Computed values

Calculations on trigonal YAgSe₂(10-10) surface (P-3m1, #164) (13.9 Å film) with DFT-PBEsol yield an IP of 5.05 eV.
With r²SCAN+rVV10, we obtain for a nanosheet of monoclinic CoFCl (P2₁/m, #11) (1 layer) an IP of 6.59 eV.
With HISS, we obtain for the (100) surface of In4PAs3 (Pmn21) (8.5 Å film) an IP of 5.63 eV.
Calculations on orthorhombic Ba₂MgP₂(1 0 0) surface (Cmc2₁, #36) (4.4 Å film) with DFT-PBEsol yield an IP of 2.46 eV.
With DFT (LDA), we obtain for triclinic InSb₂Se(0 1 0) surface (P-1, #2) (13.9 Å film) an IP of 4.94 eV.
Calculations on a nanosheet of InGaSeTe with DFT-PBEsol (remark: doubtful) yield an IP of 4.90 eV.
Calculations on chalcopyrite CuBSe₂(1 1 0) surface (I-42d, #122) (3.7 Å film) with DFT-HSE06 yield an IP of 6.38 eV.
With DFT-PBEsol, we obtain for tetragonal In₂GeS(1 1 0) surface (I-42d, #122) (4.2 Å film) an IP of 5.05 eV.
Calculations on the (010) surface of Ca2ZnO3 (Immm) (14.0 Å film) with DFT-HSE06 yield an IP of 5.04 eV.
Calculations on alpha-TeVO₄(0 0 1) surface (6.0 Å film) with HSE12 yield an IP of 7.14 eV.
Calculations on hexagonal Y₂LuScO₆(11-20) surface (P-6m2, #187) (7.2 Å film) with r²SCAN+D3(BJ)-ATM yield an IP of 4.81 eV.
Calculations on a neutral missing bismuth atom in a sheet of ZnBi₂F₁₂ (30-atom cell) with DFT-PBEsol (remark: doubtful) yield an IP of 9.66 eV.
With DFT-r2SCAN, we obtain for monoclinic PbCd₂SeTe₂(0 1 0) surface (Cm, #8) (11.3 Å film) an IP of 5.14 eV.
Calculations on a neutral missing selenium atom (site 3 of 3) in a sheet of HfSnSSe₃ (24-atom cell) with LAK (remark: doubtful) yield an IP of 5.93 eV.
Calculations on monoclinic BaSn₂O₃(1 1 0) surface (C2/c, #15) (15.0 Å film) with DFT-HSE06 yield an IP of 4.64 eV.
Calculations on a sheet of HfSeHBr (R3m) (1 layer) with DFT (LDA) (remark: doubtful) yield an IP of 6.29 eV.